Calculated properties

According to GW (G0W0 from HSE06), RuAgF₆ (space group P3̄1c) (under 5 GPa) has a calculated Eg of 3.44 eV.
At the PBEsol+DMFT level, C₄H₁₂Br₄CuN₂ (space group C2/c) (under 6 GPa) shows a calculated Eg of 0.00 eV.
At the hybrid DFT (HSE06) level, KMnVF6 (space group P312) (-3% biaxial strain in the (0001) plane, other dimensions held) shows a calculated Eg of 3.55 eV.
According to mBEEF, NiAgCu₆ (space group P2/m) has a calculated Eg of 0.00 eV.
According to DFT (r2SCAN), ordered MnIn₀.₅Al₀.₅ (space group P4/mmm) has a calculated Eg of 0.00 eV.
At the DFT-PBEsol level, MgCN₂ (space group R3̄m) (-2% [0001] uniaxial strain) shows a calculated Eg of 3.86 eV.
According to DFT (r2SCAN), PtNiCu₃Al₅ (space group P4mm) has a calculated Eg of 0.00 eV.
According to hybrid DFT (HSE06), ordered Mg₀.₅Hg₀.₅S₀.₇₅Te₀.₂₅ (space group Pmmm) has a calculated Eg of 0.00 eV.